- Co7CO24P6 (space group No. 2): r2SCAN+U (remark: the magnetic order is undecided) largest atomic moment 2.64 μB, magnetisation 0.08 T, lead of parallel spins over the best other order -2 meV per magnetic atom
- CrNiF6 (space group No. 148): r2SCAN+rVV10 density 4.23 g/cm³, energy above competing phases -44 meV/atom, cohesive energy 4.35 eV/atom
- WAg4Te4 (space group No. 2): r2SCAN+rVV10 net magnetic moment 0.00 μB/atom
- BeGaSiP3 (space group R3m): r2SCAN+rVV10 net magnetic moment 0.00 μB/atom